Simulation summary

formula, symmetry, method, result
Li₂CdGe, Fm3̄m, r²SCAN+D4, net magnetization 0.00 μB per atom
Ru₃Se₅F₂, P2₁, r²SCAN+rVV10, volume 16.6 Å³ per atom
kagome iron monostannide, -, r2SCAN meta-GGA, bulk modulus B0 95 GPa
Li₂NiMn₂AlO₈, C2/m, r2SCAN meta-GGA, net magnetization 0.00 μB per atom
AlRuO₄, I4₁md, r2SCAN meta-GGA, volume 9.8 Å³ per atom
ordered CaSn₀.₅Ge₂.₅Se₄, Cmmm, r²SCAN+rVV10, volume 23.6 Å³ per atom
Pd₂TiO₄, P2/m, HSEsol, "theoretical smallest direct band-gap energy Eg,dir 1.10 eV; bandgap calculated with spin–orbit coupling (SOC) 1.10 eV; density 6.92 g/cc; formation energy ΔEcp relative to the most competing phases 54 meV atom⁻¹"
AgCuPtS₂, P2₁/c, r²SCAN+rVV10, "theoretical smallest direct band-gap energy Eg,dir 0.78 eV"